Computed values

With PBEsol, we obtain for diffusion of the pair of substitutional S and a vacancy on Si sites along the (111) twin boundary in MnP-type NiSi (remark: not checked against measurements) a defect formation energy at the boundary minus that of the same defect in bulk NiSi of -1.15 eV.